## Cr2(PO4)I (space group P21/c)
r2SCAN+U results
average QTAIM atomic volume of Cr: 12.5 Å^3
average QTAIM atomic volume of P: 2.7 Å^3
average QTAIM atomic volume of O: 13.9 Å^3
average QTAIM atomic volume of I: 40.2 Å^3

## MoNi12Zn3 (space group P4/mmm)
r2SCAN results
average QTAIM atomic volume of Mo: 12.5 Å^3
average QTAIM atomic volume of Ni: 11.2 Å^3
average QTAIM atomic volume of Zn: 10.5 Å^3

## monoclinic ThTe2Cl2 (space group C2/m)
r2SCAN+rVV10 results
average QTAIM atomic volume of Th: 21.1 Å^3
average QTAIM atomic volume of Te: 38.5 Å^3
average QTAIM atomic volume of Cl: 30.2 Å^3

## monoclinic YCm5N6 (space group C2/m)
r2SCAN results
average QTAIM atomic volume of Y: 13.3 Å^3
average QTAIM atomic volume of Cm: 17.6 Å^3
average QTAIM atomic volume of N: 14.6 Å^3